At the r2SCAN+rVV10 level, TcSnTi2Zr4Se16 (space group C2/m) shows an atomic volume of 24.5 A^3/atom.
At the HSE06 level, SrZnOS (space group P63mc) shows a theoretical electronic band gap of 3.88 eV.